Computed values

crystal; space group; system; method; result
Mg7GaV8O16; P-1; -; r2SCANh; "site magnetic moment (max.) 2.18 μB; magnetic polarization J 0.04 T; E(lowest non-FM order) − E(FM) -254 meV per magnetic atom"
Cu6Zn2Ge; P-1; -; DFT-r2SCAN; K_0 139 GPa
Gd3Al5O12 (gadolinium aluminum garnet); Ia-3d; He_i defect; DFT-r2SCAN; "E_bind (single He interstitial) -1.58 eV; volume change on inserting one He atom 3.4 Å^3; net cell magnetic moment change ΔM for one added He atom 0.00 μB"
Zn6VO4(PO4)3; P1; -; r2SCAN+U, scaled to measurement; r²SCAN+U emission energy E_em of Mn²⁺ 2.22 eV
Mg4Sb2O9; P-3c1; -; DFT-r2SCAN; ΔH_f -2.38 eV/atom
Ti4O5; I4/m; -; r2SCAN+rVV10; cell volume per atom 9.9 Å³ per atom
β1-Cu3Al; -; -; DFT-r2SCAN; "crystal density 7.50 g/cc; signed distance to the hull of all other phases (positive above) 18 meV atom⁻¹; atomisation energy per atom 4.00 eV/atom; total DOS at the Fermi energy 0.26 per eV per atom"
Hf4GeC2; Cmcm; -; a learned potential, on slabs that it relaxed and DFT didn't; "⟨γ⟩_Wulff (MLIP-relaxed slabs, not DFT-relaxed) 2.24 J/m²; percentage area of the dominant form in the equilibrium habit, from slabs optimised with a machine-learned interatomic potential and not DFT 51 %; flatness of the Wulff construction from slabs optimized with a machine-learned interatomic potential and not with DFT 1.023; elongation of the equilibrium crystal shape from slabs relaxed with a machine-learned potential rather than DFT 1.08; ECS sphericity from MLFF-relaxed slabs without DFT relaxation 0.90"
BaSi4O9; P-6c2; gap: G0W0, wavelength: 193, thickness: 500; G0W0@r2SCAN; calculated target G0W0 bandgap for the scissors-shifted spectrum 7.65 eV
MgAl2GeN4; I-42m; -; G0W0 with spin-orbit coupling; calculated E_gap 5.37 eV
MgZn2S3(110) slab; Cmc21; against: water; band alignment in G0W0 (on r2SCAN's bands); "G0W0 ionization potential 7.57 eV; E_vac − E_CBM (G_0W_0) 3.19 eV; height of the G0W0 conduction band minimum above the proton reduction level at pH 7 0.84 eV; G0W0 driving force for oxygen evolution at pH 7 2.32 eV; G0W0 limiting driving force for water splitting at pH 7 0.84 eV"
Sr3GdRhO6; R-3c; -; DFT-r2SCAN; "crystal density 6.51 g/cc; signed distance to the hull of all other phases (positive above) -50 meV atom⁻¹; atomisation energy per atom 5.68 eV/atom"